Simulation summary

Q: What does revPBE give for a neutral Mg-site vacancy (site 2 of 2) in LuMg6Sc in P-6m2 (periodic cell with 24 atoms)?
A: The near-Fermi-level density of states (DOS, window half-width ≈ 0.4 eV) is 0.803 states/eV per atom.

Q: What does PBE give for Ag-site Mg in rhombohedral AgSbTe2 (1/7 substitution)?
A: The near-Fermi-level density of states (DOS, window half-width ≈ 0.4 eV) is 0.228 states/eV per atom.

Q: What does PBE give for a sheet of TaSe2 (remark: doubtful)?
A: The near-Fermi-level density of states (DOS, window half-width ≈ 0.4 eV) is 0.638 states/eV per atom.

Task: estimate the optB86b-vdW result for P2S2Se in Cm (remark: doubtful).
Answer: near-Fermi-level density of states (DOS, window half-width ≈ 0.4 eV) 0.100 states/eV per atom

Q: What does r²SCAN give for Ga-site Ge in Cl6GaLiPd in P-31c (1/4 substitution)?
A: The near-Fermi-level density of states (DOS, window half-width ≈ 0.4 eV) is 0.455 states/eV per atom.

Task: estimate the PBE result for Al-site Sn in AlC2SbTi4 in P-6m2 (1/4 substitution).
Answer: near-Fermi-level density of states (DOS, window half-width ≈ 0.4 eV) 0.501 states/eV per atom

Q: What does PBE give for a neutral Ba-site vacancy in BaCd2Sb2 in P-3m1 (periodic cell with 30 atoms)?
A: The near-Fermi-level density of states (DOS, window half-width ≈ 0.4 eV) is 0.286 states/eV per atom.

Task: estimate the PBE+D3(BJ) result for MoS4Sn in Pmmn.
Answer: near-Fermi-level density of states (DOS, window half-width ≈ 0.4 eV) 0.368 states/eV per atom

Task: estimate the WC result for a neutral Cu interstitial in NbSi2C3 in I-4m2 (30-atom cell).
Answer: near-Fermi-level density of states (DOS, window half-width ≈ 0.4 eV) 0.347 states/eV per atom

Q: What does PBE give for W in Pm-3n?
A: The near-Fermi-level density of states (DOS, window half-width ≈ 0.4 eV) is 0.442 states/eV per atom.

Q: What does PBE give for Ag2IrMn9N3 in P-3m1 (remark: doubtful)?
A: The near-Fermi-level density of states (DOS, window half-width ≈ 0.4 eV) is 0.691 states/eV per atom.

Q: What does PBE give for Pt-site Cu (6-fold site) in LaPt5 in P6/mmm (with 6.67% copper)?
A: The near-Fermi-level density of states (DOS, window half-width ≈ 0.4 eV) is 0.672 states/eV per atom.

Q: What does PBEsol give for Ge2PbSi in P-4m2?
A: The near-Fermi-level density of states (DOS, window half-width ≈ 0.4 eV) is 0.130 states/eV per atom.

Task: estimate the PBEsol result for ordered Mo0.5W0.5Co2 in F-43m.
Answer: near-Fermi-level density of states (DOS, window half-width ≈ 0.4 eV) 1.572 states/eV per atom, spin polarization ratio near the Fermi energy -10.90 % and largest single-site spin moment (m_max) 0.354 μB

Q: What does AM05 give for C4Nb2TaTi in P2/m?
A: The near-Fermi-level density of states (DOS, window half-width ≈ 0.4 eV) is 0.338 states/eV per atom.

Q: What does PBEsol give for W-site Sb in NbO4W in P-6m2 (+1.5% (0001) epitaxial strain, dopant fraction 1/4) (remark: doubtful)?
A: The near-Fermi-level density of states (DOS, window half-width ≈ 0.4 eV) is 0.431 states/eV per atom.

Q: What does PBE give for a neutral Ru vacancy in B2 TiRu in Pm-3m (32-atom cell)?
A: The near-Fermi-level density of states (DOS, window half-width ≈ 0.4 eV) is 0.386 states/eV per atom.

Q: What does revTPSS give for S-site N (site 1 of 4) in Mo3S8Ta in P-6m2 (with 12.5% nitrogen)?
A: The near-Fermi-level density of states (DOS, window half-width ≈ 0.4 eV) is 0.071 states/eV per atom.

Q: What does PBE give for N-site C (next to 3 Nb and 3 Ta) in N3Nb2Ta in P-6m2 (with 16.7% carbon)?
A: The near-Fermi-level density of states (DOS, window half-width ≈ 0.4 eV) is 0.263 states/eV per atom.

Q: What does PBE give for TaNb3 in Fm-3m?
A: The near-Fermi-level density of states (DOS, window half-width ≈ 0.4 eV) is 1.385 states/eV per atom, the highest zone-center phonon frequency of the computed cell is 201.9 cm^-1 and the mixing enthalpy (reference states: Nb and Ta, both in space group Im-3m) is 0.187 meV per atom.

Task: estimate the LDA result for a neutral Ca-site vacancy in Au2BaCaSi2 in Pmm2 (periodic cell with 24 atoms).
Answer: near-Fermi-level density of states (DOS, window half-width ≈ 0.4 eV) 0.528 states/eV per atom

Task: estimate the PBE result for Mo3Ru5 in Pmm2 (under +3% of biaxial strain in the (001) plane ({10-10} on the underlying hexagonal axes)).
Answer: near-Fermi-level density of states (DOS, window half-width ≈ 0.4 eV) 1.050 states/eV per atom

Task: estimate the PBE result for Ba2ZrTaO6 in Fm-3m (remark: doubtful).
Answer: near-Fermi-level density of states (DOS, window half-width ≈ 0.4 eV) 0.175 states/eV per atom

Task: estimate the PBE+D3(BJ) result for a neutral Te vacancy in ZrTe2 in P-3m1 (under -0.75% of biaxial strain in the (0001) plane, 27-atom cell).
Answer: near-Fermi-level density of states (DOS, window half-width ≈ 0.4 eV) 0.445 states/eV per atom

Q: What does SCAN give for a neutral Al vacancy in YAl2 in Fd-3m (24-atom cell)?
A: The near-Fermi-level density of states (DOS, window half-width ≈ 0.4 eV) is 0.563 states/eV per atom.

Q: What does revPBE give for C-site Cl in B1 CHf (1/16 substitution)?
A: The near-Fermi-level density of states (DOS, window half-width ≈ 0.4 eV) is 0.200 states/eV per atom.

Q: What does PBE give for C-site Ge in CMoNTa in R3m (1/7 substitution)?
A: The near-Fermi-level density of states (DOS, window half-width ≈ 0.4 eV) is 0.387 states/eV per atom.

Q: What does PBEsol give for In substituting for Al in Mo6PtAl in Pm-3 (1 in 4)?
A: The near-Fermi-level density of states (DOS, window half-width ≈ 0.4 eV) is 0.661 states/eV per atom.

Q: What does PBEsol give for Ni3Sb4 in C2/m?
A: The near-Fermi-level density of states (DOS, window half-width ≈ 0.4 eV) is 0.517 states/eV per atom.

Q: What does r²SCAN+rVV10 give for TiAu2 in I4/mmm?
A: The near-Fermi-level density of states (DOS, window half-width ≈ 0.4 eV) is 0.511 states/eV per atom, the spin polarization ratio near the Fermi energy is 43.37 % and the largest single-site spin moment (m_max) is 0.442 μB.

Task: estimate the PBEsol result for Al4CuRu in I422.
Answer: near-Fermi-level density of states (DOS, window half-width ≈ 0.4 eV) 0.487 states/eV per atom

Q: What does PBE give for C-site As (next to 4 Si) in C2NbSi in P3m1 (1/16 substitution)?
A: The near-Fermi-level density of states (DOS, window half-width ≈ 0.4 eV) is 0.311 states/eV per atom.